Calculated properties

| Crystal | Symmetry | Method | Result |
|---|---|---|---|
| KLi2CeCl6 | R3 | HSE06 | theoretical band gap 4.85 eV |
| Sc$_2$PdZn$_{16}$ | R3m | r²SCAN | width of hyperbolic range 0.00 eV; mean interband ε2 from 800 to 2500 nm 50 |
| ScCo$_2$CP | Cmcm | r²SCAN | mean Bader charge (Sc) 1.71 e; mean Bader charge (Co) 0.17 e; mean Bader charge (C) -1.35 e; mean Bader charge (P) -0.70 e |
| CaTiAs$_2$ | R$\bar{3}$m | r²SCAN | unscreened plasma energy of free electrons 2.60 eV; least unscreened plasma energy over polarisations 2.20 eV; lowest plasmon 17.00 eV; sunlight absorbed by an opaque piece 57 %; daylight through a 10 nm film 43 %; width of hyperbolic range 0.00 eV |